First-principles data

Compound, System, Theory, Combined IAO charge of all outer-sphere H2O molecules [e]
aqueous [Zr(C6H6NO6)(OH)(H2O)3], "dodecahedral, singlet, ligand bound by 1 amine N and 3 carboxyl O; ligand, in any protonation state: nitrilotriacetate", ωB97M-V/SMD//B3LYP-D4 with 12 explicit outer waters, 0.11
[Au(C₁₀H₁₃N₂O₈)(OH)]⁻(aq), "square planar, singlet, ligand bound by 1 amine N and 2 carboxyl O, protonated at carboxyl O; ligand, in any protonation state: ethylenediaminetetraacetate", ωB97M-V/SMD//B3LYP-D4 with 12 explicit outer waters, -0.42
[TiCl₄(H₂O)₂]⁻(aq), "octahedral structure, 2S + 1 = 2", ωB97M-V/SMD//B3LYP-D4 with 12 explicit outer waters, 0.06
aqueous [Ca(SO4)(H2O)7], "square antiprismatic, singlet, ligand bound by 1 sulfuryl O; ligand, in any protonation state: sulfate", ωB97M-V/SMD//B3LYP-D4 with 12 explicit outer waters, 0.15
aqueous [Mn(C2O4)(OH)(H2O)3]⁻, "octahedral, sextet, ligand bound by 2 carboxyl O; ligand, in any protonation state: oxalate", ωB97M-V/SMD//B3LYP-D4 with 12 explicit outer waters, -0.21
aqueous [Te(H3SiO4)(OH)3(H2O)], "square pyramidal, singlet, ligand bound by 1 O, protonated at O ×3; ligand, in any protonation state: silicate", ωB97M-V/SMD//B3LYP-D4 with 12 explicit outer waters, 0.14